Computed values

1. Ag₂BaSnS₄ (I222): HSE net magnetic moment μ 0.00 μB/atom
2. manganese selenide (Pa3̄): r²SCAN net magnetic moment μ 0.00 μB/atom
3. Sr₃Fe₉O₁₆ (Cm): r²SCAN net magnetic moment μ 0.50 μB/atom
4. EuMoO₃N (Cc): r²SCAN net magnetic moment μ 1.00 μB/atom
5. lanthanum ditelluride (P6̄2m): GGA-PBE net magnetic moment μ 0.00 μB/atom
6. Rb₂CdO₂ (Pbcn): GGA-PBE net magnetic moment μ 0.00 μB/atom
7. LuB₃O₆ (P6₃): GGA-PBE net magnetic moment μ 0.00 μB/atom
8. InAlSi₂O₆ (C2): r²SCAN net magnetic moment μ 0.00 μB/atom
9. rhombohedral Pb3(PO4)2 (R-3m): GGA-PBE net magnetic moment μ 0.00 μB/atom
10. Mn₂O(SO₄) (I4₁/amd): r²SCAN+U+rVV10 net magnetic moment μ 0.00 μB/atom
11. TiCoZnAl₄ (P4/mmm): r²SCAN net magnetic moment μ 0.00 μB/atom
12. Hf₂SiO₆ (P1̄): r²SCAN net magnetic moment μ 0.00 μB/atom
13. LiSc₂TaC₂ (P6₃/mmc): r²SCAN net magnetic moment μ 0.14 μB/atom
14. NaMoSi2O6 (C2/c): r²SCAN net magnetic moment μ 0.00 μB/atom
15. Cs₂Li₄Mo₃O₁₂ (P1): r²SCAN net magnetic moment μ 0.00 μB/atom
16. Te15Br2Cl2 (C2): r²SCAN+rVV10 net magnetic moment μ 0.00 μB/atom
17. SrFeGe (P2₁/m): r²SCAN net magnetic moment μ 0.00 μB/atom
18. Co9P (C2/m): r²SCAN net magnetic moment μ 1.48 μB/atom
19. Y₂Mn₃N₄ (P1̄): r²SCAN net magnetic moment μ 0.00 μB/atom
20. ScIr₃B₂ (P6/mmm): GGA-PBE net magnetic moment μ 0.05 μB/atom
21. double perovskite Ba₂YSbO₆: HSE net magnetic moment μ 0.00 μB/atom
22. KAu₃Se₂ (C2/m): r²SCAN net magnetic moment μ 0.00 μB/atom
23. LiBiTe₂ (P6₃mc): r²SCAN+rVV10 net magnetic moment μ 0.00 μB/atom
24. LuPdGa₂ (Cmcm): r²SCAN net magnetic moment μ 0.00 μB/atom
25. barium monochloride (Fm3̄m): GGA-PBE net magnetic moment μ 0.00 μB/atom
26. CsPaSe₃ (R3̄m): r²SCAN+rVV10 net magnetic moment μ 0.00 μB/atom
27. ZrNbGe (I4/mmm): r²SCAN net magnetic moment μ 0.00 μB/atom
28. Sr₂YMoO₆ (C2/m): r²SCAN+U net magnetic moment μ 0.00 μB/atom
29. Y₂OsTl (P4/mmm): r²SCAN net magnetic moment μ 0.00 μB/atom
30. sodium aurate (Cmcm): r²SCAN+rVV10 net magnetic moment μ 0.00 μB/atom
31. Ba₃FeNbO₇ (I4mm): r²SCAN net magnetic moment μ 0.00 μB/atom
32. LaIr₃Si₂ (Imma): GGA-PBE net magnetic moment μ 0.00 μB/atom